Compound; System; Theory; Remark; Result
amorphous SiO2 with 4.1 OH per nm²; "reaction Ru(C6H6)(chd) → Ru(C6H6)* + chd (Ru(C6H6)(chd) = (benzene)(1,3-cyclohexadiene)ruthenium) at a full inhibitor layer of bis(dimethylamino)dimethylsilane (bound by SiMe2(NMe2)2 + H* → SiC4H12N* + C2H7N; 2.1 per nm²), less one molecule per cell,, 1.45 nm² cell, gas at 10 Pa"; transition-state theory on r2SCAN+rVV10; "not checked against measurements; from a constrained structure, not a true saddle; one patch of a glass that a learned potential made; the constraint may raise the top; the reference layer relaxed to a lower form; the slab has a lower form; the true top may be higher; with estimated vibrations"; "log₁₀ of the Arrhenius prefactor for the surface reaction starting from the adsorbed state, in s⁻¹, at 250 °C 12.8; log10 of the forward rate constant from the adsorbed state (s⁻¹) at 250 °C -21.6"
clean (0001) surface of ruthenium; reaction HfCpCl3 → Hf(C5H5)Cl2* + Cl* (HfCpCl3 = trichloro(cyclopentadienyl)hafnium), 10 Pa gas pressure, 1.01 nm² cell; transition-state theory on r2SCAN+rVV10; "this method missed its lab check on sticking probabilities; the adsorbed molecule has a nearly broken bond"; "log₁₀ of the Arrhenius prefactor for the surface reaction starting from the adsorbed state, in s⁻¹, at 250 °C 12.8; log10 of the forward rate constant from the adsorbed state (s⁻¹) at 250 °C 5.5"
amorphous HfO2 with 6.7 OH per nm²; "reaction MoO2Cl2 → MoO2Cl* + Cl* at a full inhibitor layer of (dimethylamino)trimethylsilane (bound by SiMe3(NMe2) + H* → SiC3H9* + C2H7N; 2.5 per nm²), 1.19 nm² cell, gas at 10 Pa"; transition-state theory on r2SCAN+rVV10; "not checked against measurements; one patch of a glass that a learned potential made; with estimated vibrations"; "log₁₀ of the Arrhenius prefactor for the surface reaction starting from the adsorbed state, in s⁻¹, at 400 °C 13.1; log10 of the forward rate constant from the adsorbed state (s⁻¹) at 400 °C 3.5"
amorphous WO3 with 4.1 OH per nm² (a model of tungsten's native oxide); "reaction O-[C3H9Si]* + Ru(EtCp)2 → O-Ru(EtCp)* + [C3H9Si]EtCp (Ru(EtCp)2 = bis(ethylcyclopentadienyl)ruthenium) at a full inhibitor layer of (dimethylamino)trimethylsilane (bound by SiMe3(NMe2) + H* → SiC3H9* + C2H7N; 2.7 per nm²), less one molecule per cell,, 1.46 nm² cell, gas at 10 Pa"; transition-state theory on r2SCAN+rVV10; "not checked against measurements; from a constrained structure, not a true saddle; one patch of a glass that a learned potential made; with estimated vibrations"; "log₁₀ of the Arrhenius prefactor for the surface reaction starting from the adsorbed state, in s⁻¹, at 250 °C 13.2; log10 of the forward rate constant from the adsorbed state (s⁻¹) at 250 °C -42.6"
a-Si3N4 with 4.3 NH2/nm² and 4.3 NH/nm²; "reaction [C5HF6O2]* + HfCl4 → Cl* + [C5HF6O2]HfCl3 at a full inhibitor layer of hexafluoroacetylacetone (enol) (bound by Hhfac + NH2* → C5HO2F6* + NH3; 1.7 per nm²), less one molecule per cell,, 10 Pa gas pressure, 1.16 nm² cell"; transition-state theory on r2SCAN+rVV10; "not checked against measurements; from a constrained structure, not a true saddle; its edge-sharing tetrahedra may be unusually reactive; one patch of a glass that a learned potential made; other bonds change too; the slab has a lower form; with estimated vibrations"; "log₁₀ of the Arrhenius prefactor for the surface reaction starting from the adsorbed state, in s⁻¹, at 250 °C 13.1; log10 of the forward rate constant from the adsorbed state (s⁻¹) at 250 °C -7.6"
clean (111) surface of copper; "reaction Ru(tmm)(CO)3 → Ru(tmm)(CO)2* + CO* (Ru(tmm)(CO)3 = tricarbonyl(trimethylenemethane)ruthenium) at a full inhibitor layer of methanesulfonic acid (bound by MeSO3H → CH3SO3* + ½ H2; 5.4 per nm²), less one molecule per cell,, 10 Pa gas pressure, 1.48 nm² cell"; transition-state theory on r2SCAN+rVV10; "not checked against measurements; from a constrained structure, not a true saddle; the inhibitors move aside, over an unknown barrier; the reference layer relaxed to a lower form; with estimated vibrations"; "log₁₀ of the Arrhenius prefactor for the surface reaction starting from the adsorbed state, in s⁻¹, at 250 °C 13.0; log10 of the forward rate constant from the adsorbed state (s⁻¹) at 250 °C -4.9"
w-CoO(0001) with a bridging OH density of 5.7 × 10¹⁴ cm⁻² (Co native oxide model); "reaction [C5H7O2]* + Hf(NMe2)4 → NMe2* + [C5H7O2]Hf(NMe2)3* (Hf(NMe2)4 = tetrakis(dimethylamido)hafnium) at a full inhibitor layer of acetylacetone (enol) (bound by Hacac + OH* → C5H7O2* + H2O; 2.8 per nm²), less one molecule per cell,, 10 Pa gas pressure, 1.40 nm² cell"; transition-state theory on r2SCAN+rVV10; "not checked against measurements; from a constrained structure, not a true saddle; the constraint may raise the top; the top lies beyond the product, and no barrier on the way was located; with estimated vibrations"; log₁₀ of the Arrhenius prefactor for the surface reaction starting from the adsorbed state, in s⁻¹, at 250 °C 9.9
bare Mo(110); "reaction Hf(NMe2)4 → Hf(NMe2)3* + NMe2* (Hf(NMe2)4 = tetrakis(dimethylamido)hafnium) at a full inhibitor layer of butanal (bound by butanal → C4H7O* + ½ H2; 5.9 per nm²), less one molecule per cell,, 1.54 nm² cell, gas at 10 Pa"; transition-state theory on r2SCAN+rVV10; "not checked against measurements; from a constrained structure, not a true saddle; with estimated vibrations"; "log₁₀ of the Arrhenius prefactor for the surface reaction starting from the adsorbed state, in s⁻¹, at 250 °C 9.0; log10 of the forward rate constant from the adsorbed state (s⁻¹) at 250 °C -36.3"
hydroxylated ZrO2(-111) in the monoclinic phase, with 4.5 bridging OH/nm²; "reaction O-H* + Hf(NMe2)4 → O-Hf(NMe2)3* + HNMe2 (Hf(NMe2)4 = tetrakis(dimethylamido)hafnium) at a full inhibitor layer of bis(dimethylamino)dimethylsilane (bound by SiMe2(NMe2)2 + H* → SiC4H12N* + C2H7N; 2.3 per nm²), 10 Pa gas pressure, 1.33 nm² cell"; transition-state theory on r2SCAN+rVV10; "not checked against measurements; from a constrained structure, not a true saddle; the reference layer relaxed to a lower form; with estimated vibrations"; "log₁₀ of the Arrhenius prefactor for the surface reaction starting from the adsorbed state, in s⁻¹, at 250 °C 7.1; log10 of the forward rate constant from the adsorbed state (s⁻¹) at 250 °C -43.0"
bare Rh(111); reaction aniline → C6H6N* + H* (by C-H scission), 0.99 nm² cell, gas at 10 Pa; transition-state theory on r2SCAN+rVV10; "this method missed its lab check on sticking probabilities; r2SCAN+rVV10's magnetism here may be an artefact; with estimated vibrations"; "log₁₀ of the Arrhenius prefactor for the surface reaction starting from the adsorbed state, in s⁻¹, at 250 °C 13.9; log10 of the forward rate constant from the adsorbed state (s⁻¹) at 250 °C 3.6"
clean (0001) surface of cobalt; reaction Ru(EtCp)(NC4H4) → Ru(EtCp)* + NC4H4* (Ru(EtCp)(NC4H4) = (ethylcyclopentadienyl)(pyrrolyl)ruthenium), 10 Pa gas pressure, 0.84 nm² cell; transition-state theory on r2SCAN+rVV10; "this method missed its lab check on sticking probabilities; crowded by its periodic images; from a constrained structure, not a true saddle; the adsorbed molecule has a nearly broken bond; with estimated vibrations"; "log₁₀ of the Arrhenius prefactor for the surface reaction starting from the adsorbed state, in s⁻¹, at 250 °C 13.8; log10 of the forward rate constant from the adsorbed state (s⁻¹) at 250 °C 5.2"
bare TiN(100) surface; "reaction [C2H6N]* + Mo(PhEt)2 → [C2H6N]Mo(PhEt)* + PhEt (Mo(PhEt)2 = bis(ethylbenzene)molybdenum) at a full inhibitor layer of bis(dimethylamino)dimethylsilane (bound by SiMe2(NMe2)2 → SiC4H12N* + C2H6N*; 1.1 per nm²), less one molecule per cell,, 10 Pa gas pressure, 1.78 nm² cell"; transition-state theory on r2SCAN+rVV10; "not checked against measurements; from a constrained structure, not a true saddle; its electronic state is in doubt; the true top may be higher; with estimated vibrations"; "log₁₀ of the Arrhenius prefactor for the surface reaction starting from the adsorbed state, in s⁻¹, at 250 °C 13.1; log10 of the forward rate constant from the adsorbed state (s⁻¹) at 250 °C -8.1"
OH-terminated disordered RuO2 layer on Ru(0001) at 3.8 OH/nm², modelling native ruthenium oxide; "reaction O-H* + Ru(tmm)(CO)3 → O-Ru(CO)3(tmm·H)* (Ru(tmm)(CO)3 = tricarbonyl(trimethylenemethane)ruthenium) at a full inhibitor layer of aniline (bound by aniline + OH* → C6H6N* + H2O; 3.8 per nm²), less one molecule per cell,, 10 Pa gas pressure, 1.57 nm² cell"; transition-state theory on r2SCAN+rVV10; "not checked against measurements; one patch of a glass that a learned potential made; with estimated vibrations"; "log₁₀ of the Arrhenius prefactor for the surface reaction starting from the adsorbed state, in s⁻¹, at 250 °C 12.4; log10 of the forward rate constant from the adsorbed state (s⁻¹) at 250 °C -0.8"
amorphous Si2N2O functionalized with NH2 at 1.7/nm², OH at 3.4/nm² and NH at 3.4/nm²; reaction N-H* + PH3 → N-PH2* + H2, 10 Pa gas pressure, 1.18 nm² cell; transition-state theory on r2SCAN+rVV10; "this method missed its lab check on sticking probabilities; its edge-sharing tetrahedra may be unusually reactive; one patch of a glass that a learned potential made; the slab has a lower form"; "log₁₀ of the Arrhenius prefactor for the surface reaction starting from the adsorbed state, in s⁻¹, at 250 °C 10.1; log10 of the forward rate constant from the adsorbed state (s⁻¹) at 250 °C -12.0"
Cu2O(100) with 5.6 bridging OH per nm² (a model of copper's native oxide); "reaction Hf(NMe2)4 → Hf(NMe2)3* + NMe2* (Hf(NMe2)4 = tetrakis(dimethylamido)hafnium) at a full inhibitor layer of ethanol (bound by EtOH + OH* → C2H5O* + H2O; 5.6 per nm²), 1.43 nm² cell, gas at 10 Pa"; transition-state theory on r2SCAN+rVV10; "not checked against measurements; a surface atom is drawn up, over an unknown barrier; from a constrained structure, not a true saddle; with estimated vibrations"; "log₁₀ of the Arrhenius prefactor for the surface reaction starting from the adsorbed state, in s⁻¹, at 250 °C 9.9; log10 of the forward rate constant from the adsorbed state (s⁻¹) at 250 °C -29.8"
clean (110) surface of tungsten; "reaction Hf(OtBu)4 → Hf(OtBu)3* + OtBu* (Hf(OtBu)4 = tetrakis(tert-butoxo)hafnium) at a full inhibitor layer of butanal (bound by butanal → C4H7O* + ½ H2; 4.0 per nm²), less one molecule per cell,, 10 Pa gas pressure, 1.48 nm² cell"; transition-state theory on r2SCAN+rVV10; "not checked against measurements; from a constrained structure, not a true saddle; with estimated vibrations"; "log₁₀ of the Arrhenius prefactor for the surface reaction starting from the adsorbed state, in s⁻¹, at 250 °C 9.8; log10 of the forward rate constant from the adsorbed state (s⁻¹) at 250 °C -15.7"